amorphous oxide of In and Zn in the atomic ratio 1:5, In atom (bonded to 6 O at 2.11 to 2.44 Å), undefected host, quenched structure no. 6 by HSE06 on r2SCAN geometries (remark: such values missed their lab check, which had only other elements; a learned potential made the glass) -> indium-115 quadrupolar coupling C_Q 350 MHz
SiHCl3* dissociation to SiHCl2* + Cl* on the (111) face of Si-terminated C54 TiSi2 carrying 10.3 Cl per nm², in-plane cell area 1.36 nm² by harmonic transition-state theory on RPBE//rev-vdW-DF2 (remark: the surface itself rearranges; the layer rearranges into a lower form than its reference; the layer has a lower arrangement that the search missed; counts from the reactant's rearranged layer; the top may be too high, as its layer is in a higher form than the reactant's; may include a further rebuilding of the surface; the reactant is unbound in this method, so this means little) -> lg(k_fwd/s⁻¹) at 200 °C -23.2, lg(k_fwd/s⁻¹) at 300 °C -17.2, lg(k_fwd/s⁻¹) at 400 °C -12.9
the reaction NH2NH* → NHNH* + H* on Rh(100) by optB88-vdW//rev-vdW-DF2 (remark: the same calculation in rev-vdW-DF2 missed its lab check) -> forward activation barrier from the adsorbed reactant 0.68 eV
MgAl2O4 spinel (space group Fd-3m), vanadium (V, which isn't a vacancy) on Mg's site, with the pure elements as reservoirs by HSE06 (remark: a hybrid suits this metal reservoir poorly; not checked against measurements) -> energy of formation for net charge -1 with the electron chemical potential at the VBM 9.33 eV